With r2SCAN, we obtain for In3La2Ru2 (P-1) an absorptive part of the interband relative permittivity at 3 eV of 16 and an absorptive part of the interband relative permittivity at 5 eV of 8.8.

With r2SCAN, we obtain for Al5Pd4Ti (P4/mmm) an absorptive part of the interband relative permittivity at 3 eV of 8.2 and an absorptive part of the interband relative permittivity at 5 eV of 6.1.

Calculations on ZnZr4N2S (P-6m2) with r2SCAN yield an absorptive part of the interband relative permittivity at 0.5 eV of 61, an absorptive part of the interband relative permittivity at 0.75 eV of 48, an absorptive part of the interband relative permittivity at 1 eV of 50, an absorptive part of the interband relative permittivity at 1.25 eV of 33, an absorptive part of the interband relative permittivity at 1.5 eV of 31 and an absorptive part of the interband relative permittivity at 2 eV of 17.

With r2SCAN, we obtain for MoMn5 (F-43m) an absorptive part of the interband relative permittivity at 3 eV of 22 and an absorptive part of the interband relative permittivity at 5 eV of 11.